First-principles data

| Crystal | System | Method | Remark | Result |
|---|---|---|---|---|
| amorphous InGaZnO4 of low density (4.75 g/cm³) | O atom (neighbours Ga at 1.88 Å (which has 4 O), In at 2.07 Å (5 O), In at 2.12 Å (5 O); 2.76 Å from the defect) at an O vacancy holding one H (charge +1; as H on metal; the missing O was bonded to 2 Ga and 1 Zn; nearest metals Zn at 2.0 Å, Ga at 2.5 Å, Ga at 3.3 Å, In at 3.6 Å and In at 3.7 Å) | HSE06 on r2SCAN geometries | such values missed their lab check; a learned potential made the glass; includes a lasting rearrangement of the glass | electric quadrupole coupling constant C_Q of the O-17 nucleus 5.70 MHz; quadrupolar asymmetry 0.44 |
| fully dehydroxylated, siloxane-bridged α-quartz SiO$_2$(0001) following uptake of 7.0 HF/nm² on the clean surface | 1.44 nm² surface cell | rev-vdW-DF2//r2SCAN+rVV10 | a rebuilt layer, which a real surface needn't reach | change in vacuum level on surface modification, aligned to the potential in the slab interior -0.37 eV |